## K3CuGe4 in Pmmn, orthorhombic
DFT-r2SCAN results
distance to the next valence band: 0.00 eV

## Li2CeFeH8 in P2/m, monoclinic
DFT-HSE06 results
computed least direct gap: 1.53 eV

## CsRbNpCl6 in P-31c, trigonal
r2SCAN+U results
magnetisation: 0.10 T

## CmMnSbO in P4/nmm, tetragonal
DFT-r2SCAN results
sizes of spin moments (with spin-orbit coupling, Cm): 6.20 μB
sizes of spin moments (with spin-orbit coupling, Mn): 4.01 μB

## RbKIn2Pb2 in P4mm
DFT-HSE06 results
computed band gap: 0.00 eV

## K2AuH in Cmcm, orthorhombic
DFT-HSE06 results
computed least direct gap: 0.61 eV
computed band gap with spin-orbit coupling: 0.67 eV
computed least direct gap with spin-orbit coupling: 0.67 eV

## HfPd12Al3 in P4/mmm, tetragonal
DFT-r2SCAN results
absorption of a small sphere in water (400 to 700 nm): 12 μm²/μm³
absorption of a small sphere in water (700 to 1350 nm): 4.9 μm²/μm³

## C24H32Br2N4O6 in P-1, triclinic
r2SCAN+rVV10 results
bulk modulus: 13 GPa

## Sc3Mn2Ga6 in Pnma, orthorhombic
DFT-r2SCAN results
shear modulus: 55.0 GPa
Young's modulus: 136 GPa
Poisson ratio: 0.24
density: 5.96 g/cm³
hydrostatic bulk modulus: 86.1 GPa
universal anisotropy index: 0.14

## Ca3Fe2Sn7 in Cmmm
DFT-r2SCAN results
sizes of spin moments (with spin-orbit coupling, Fe): 2.50 μB

## C12H10O2S2 in P21/c, monoclinic
r2SCAN+rVV10 results
formation energy: -0.12 eV/atom

## BaYMn2O5 in P4/nmm, tetragonal
r2SCAN+U results
electrons per atom (filled shells, O 2p): 5.1
band centre from the Fermi level (filled shells, O 2p): -4.11 eV

## Sr3Zn7Ga4 in C2/m, monoclinic
DFT-r2SCAN results
width of hyperbolic range: 0.00 eV
mean interband ε2 from 800 to 2500 nm: 46

## Gd2Te3 (gadolinium(III) telluride) in Pnma, orthorhombic
r2SCAN+rVV10 results
electron density of states mass: 0.43 m_e
effective density of conduction states at 300 K: 7e+18 per cm³
distance to the next conduction band of its spin: 0.46 eV
hole mass: 0.62 m_e
hole density of states mass: 0.72 m_e
effective density of valence states at 300 K: 1.5e+19 per cm³

## La2Pt4GaAl in P-3m1, trigonal
DFT-r2SCAN results
mean Bader basin volume (La): 21.2 Å³
mean Bader basin volume (Pt): 25.3 Å³
mean Bader basin volume (Ga): 14.7 Å³
mean Bader basin volume (Al): 8.1 Å³

## NiMnFeSe3 in P21/m, monoclinic
r2SCAN+rVV10 results
electrons per atom (filled shells, Ni 3d): 8.8
band centre from the Fermi level (filled shells, Ni 3d): -2.18 eV
electrons per atom (filled shells, Mn 3d): 5.5
band centre from the Fermi level (filled shells, Mn 3d): -3.15 eV
electrons per atom (filled shells, Fe 3d): 6.5
band centre from the Fermi level (filled shells, Fe 3d): -3.25 eV

## CuMgPdF6 in P42nm, tetragonal
r2SCAN+U results
nearest neighbours (Cu–F): 1.94 Å
nearest neighbours (Mg–F): 1.96 Å
nearest neighbours (Pd–F): 2.11 Å

## C20H10La2O18 in P-1
r2SCAN+rVV10 results
field gradient Vzz (La): 7.74 ×10²¹ V/m²
field gradient's asymmetry (La): 0.31
quadrupole coupling size (La): 38.6 MHz
highest NQR line (La): 8.18 MHz

## Ba3Sn4Bi4 in Immm
r2SCAN+rVV10 results
mean Bader basin volume (Ba): 31.2 Å³
mean Bader basin volume (Sn): 34.7 Å³
mean Bader basin volume (Bi): 41.7 Å³

## CuCr4O12 in C2, monoclinic
r2SCAN+U results
bulk over shear modulus: 1.98
longitudinal sound speed: 4.20 km/s
transverse sound speed: 2.31 km/s
mean sound speed: 2.57 km/s
Debye temperature: 320 K
minimum lattice thermal conductivity: 0.86 W/(m K)

## Na2Hg(HF2)F4 in Pnnm
DFT-r2SCAN results
site moments (Hg): 0.34 μB

## CmAuAl4Ge2 in R-3m, rhombohedral
DFT-r2SCAN results
volume: 20.1 Å³/atom

## BaAgAuSnSe4 in C2, monoclinic
r2SCAN+rVV10 results
distance to the next valence band: 1.53 eV

## Hf2Ti3In2 in C2/m, monoclinic
DFT-r2SCAN results
magnetic moment: 0.00 μB/atom